DFT results

| compound | case | theory | remark | minimum Al–O bond length [Å] | d_max(Al–O) [Å] | interatomic distance of the Al-Se bond (substrate to adsorbate) [Å] |
|---|---|---|---|---|---|---|
| bare, unpassivated (0001) surface of the α polymorph of Al2O3 | surface Al atom (bonded to 3 O, and to Se of the adsorbate; 0.3 Å above the adsorbate-free surface's top heavy atom) beside intact adsorbed H2Se, coverage 0.73 per nm² | r²SCAN+rVV10 | at best metastable, as a reacted form is lower | 1.71 | 1.72 | 2.56 |